Simulation summary

Compound  Space group  Case  Theory  Remark  Result  measured
orthorhombic Ga₂PSb  Pmc2₁  -  r2SCAN  -  bulk modulus 67 GPa  -
orthorhombic In₃Al₃P₂As₄  C222  -  MACE-MPA-0 (machine-learned potential)  -  v_t (polycrystal) 2.592 km/s; Debye temperature (elastic) 294.2 K  -
SnGeO4  Cmmm  (100) surface, 12.9 Å film  HSE06@PBE  -  electron affinity χ 7.0 eV  -
hexagonal CdZn₂O₃  P6₃mc  V(Zn)× defect (site 1 of 2), 48-atom simulation cell  r2SCAN  -  net magnetic moment of the simulation cell (spin only) 2 Bohr magnetons; largest local spin magnetic moment μ_spin 0.394 Bohr magnetons  -
monoclinic HfZr₄N₅  C2/m  O(N) defect (site 1 of 3), 1-in-15 replacement  r²SCAN+rVV10  -  average DOS within approximately ±0.4 eV of the Fermi level 0.321 states/eV per atom  -
rhombohedral TiAl₂GaO₆  R3  -  r2SCAN  -  average DOS within approximately ±0.4 eV of the Fermi level 0.272 states/eV per atom; spin polarization P close to the Fermi level 99.98 %; largest local spin magnetic moment μ_spin 0.900 Bohr magnetons  -
trigonal In₂Ga₂SSe₃  P3m1  As(S) defect, 1-in-4 replacement  PBE+D3(BJ)  doubtful: the moment doesn't fit the electron count, so bands are partly filled on this k-mesh  net magnetic moment of the simulation cell (spin only) 0.555 Bohr magnetons; largest local spin magnetic moment μ_spin 0.056 Bohr magnetons  -
cubic CsRbPtCl₆  F4̄3m  -  MACE-MPA-0 (machine-learned potential)  -  G_VRH 5.93 GPa; Hill-averaged Young's modulus 14.68 GPa; largest normal-mode wavenumber at the simulation cell's Brillouin-zone center 320.8 1/cm; mixing energy relative to Rb₂PtCl₆ and Cs₂PtCl₆ in the Fm3̄m structure 2.220 meV atom⁻¹; VRH Poisson's ratio 0.238; longitudinal wave velocity of the polycrystalline aggregate 2.205 km/s  -
monoclinic CdSn₅O₆  Pm  -  PBE+D3(BJ)  -  average DOS within approximately ±0.4 eV of the Fermi level 0.101 states/eV per atom  -
rhombohedral InGaO₃  R3c  -  HSE06@PBE  -  calculated widest band gap in the vicinity of the Fermi level 3.557 eV; calculated HOMO-LUMO gap 3.557 eV  InGaO3 (β-Ga2O3 type, C2/m): band gap 3.3 eV (approximate)
tetragonal HfSnO₄  P4̄2₁m  V(Sn)× defect, 48-atom simulation cell  PBEsol  -  net magnetic moment of the simulation cell (spin only) 3.916 Bohr magnetons; largest local spin magnetic moment μ_spin 0.404 Bohr magnetons  -
Cd3SSe2  Immm  (001) surface, 5.9 Å film  PBEsol  doubtful  WF 5.0 eV  -